Computed values

Compound	Space group	System	Method	Remark	Result
bare W(110) as against amorphous SiO2 with 4.1 × 10¹⁴ OH/cm²	-	initial uptake of tetrakis(ethylmethylamido)hafnium after the inhibitor acetic acid (100 Pa; a full layer wherever it stays), precursor at 10 Pa	transition-state theory on r2SCAN+rVV10 (no better than guessing on published processes)	this method missed its lab check on sticking probabilities; first steps on ideal surfaces, not a film's selectivity; one patch of a glass that a learned potential made; the slab has a lower form; this approach missed its lab check on selectivity; uptake on SiO2 is rough; uptake on W(110) is rough	base-10 logarithm of the uptake rate on W(110) relative to SiO2 at 150 °C -38.6; base-10 logarithm of the uptake rate on W(110) relative to SiO2 at 250 °C -31.1
gas-phase reaction SiH3(NEt2) + HF → SiH3F + HNEt2	-	-	CCSD(T)//PBE0-D3(BJ)	not checked against measurements	reaction enthalpy ΔH_r at T = 298 K -82.9 kJ mol⁻¹
(111) face of bare gold	-	ordered monolayer of the phosphonic acid C6H7O3P (R-PO(OH)2 → RPO3H* + ½ H2, R = phenyl), 3.43 molecules per nm², 1 per cell	r2SCAN+rVV10 on rev-vdW-DF2 geometries	this kind of calculation missed its lab check; such changes were mostly too negative; without the herringbone reconstruction	overlayer-induced change in work function ΔW -0.70 eV
atomic H adsorbed on amorphous SiO2 with 4.1 F per nm²	-	coverage 0.69 per nm²	HSE06-D3//r2SCAN+rVV10	not checked against measurements; distant slab atoms move, so it may depend on the cell's size; one small patch, and a learned potential made the glass; the surface is metastable, as it has a lower form; a bond of the surface opens	E_ads (negative for stable adsorption) -0.32 eV; E_ads (vs. ½ H2) 1.94 eV
Mg and Si co-doped wurtzite GaN (4.17% and 4.17% of cation sites, respectively)	-	stress-free, one quasi-random Ga44Mg2Si2N48 cell, uniform polarization reversal through the layered hexagonal structure	r2SCAN+rVV10	-	mean anion displacement relative to the cations 1.272 angstrom; average effective charge carried by an anion during switching -2.97 e
Rh adatom on W(110)	-	-	r2SCAN+rVV10	this method missed its lab check on metal adatoms	adsorption energy referenced to the isolated gas-phase atom (negative if bound) -6.410 eV
the reaction CoCp(CO)* → Co(CO)* + (Cp)* on Co/Si-terminated CoSi(100)	-	-	harmonic transition-state theory on r2SCAN+rVV10//rev-vdW-DF2	the same calculation in rev-vdW-DF2 missed its lab check on barriers; the energy of spin polarization is rev-vdW-DF2's; the slab's lower magnetic state isn't used	log10 of the reverse rate coefficient in s⁻¹ per surface site at 300 °C, for unit coverages of the reacting species 10.5
B2 nickel monoaluminide	Pm-3m	Pt_{Al}	DFT (r2SCAN)	not checked against measurements	relaxation volume ΔV_rel 2.7 Å3; biaxial strain coefficient of the formation energy, (001) plane, tensile strain positive -22 meV/%; slope of defect formation energy vs. axial tensile strain, uniaxial stress in the [100] direction -7 meV/%
amorphous InGaZnO4 with a low mass density of 5.24 g cm⁻³	-	In atom (bonded to 5 O and 1 H; to 5 O without the defect; 1.96 Å from the defect) at interstitial H (charge -1; as H on metal; nearest metals Zn at 1.6 Å, In at 2.0 Å, Ga at 2.9 Å, Ga at 3.1 Å and In at 3.3 Å)	LAK on r2SCAN geometries	such values missed their lab check, which had only other elements; a learned potential made the glass; usually not the lowest form at this charge	¹¹⁵In NQCC (C_Q) -83 MHz
near-interface oxygen vacancy in a-Al2O3/a-InGaZn4O7	-	0.7 Å into the amorphous Al2O3 from interface 1	hybrid DFT (HSE06)	one site in one model; one charge is only metastable; includes a wider rearrangement of the stack; a lower structure may be missing; this method missed its lab check	trap energy E_T − E_V for the +2/+1 transition, with respect to the a-InGaZn4O7 valence band 3.93 eV; trap energy E_T − E_V for the +2/0 transition, with respect to the a-InGaZn4O7 valence band 3.21 eV
gas-phase reaction NH2F → NHF + H	-	-	CCSD(T)//PBE0-D3(BJ)	not checked against measurements	bond dissociation energy at 298 K (as an enthalpy) 377.2 kJ mol⁻¹
silicon carbodiimide nitride	Aea2	Mg_{i}, with the pure elements as reservoirs	hybrid DFT (HSE06)	a lower state may be missing; not checked against measurements	ΔH_f (E_F = E_VBM + E_g/2) 1.01 eV; most stable charge state with the Fermi level at midgap 2 e; defect formation energy at the valence band maximum (q = +2) -4.80 eV; defect formation energy at the valence band maximum (q = +1) -1.63 eV; defect formation energy at the valence band maximum (q = 0) 1.69 eV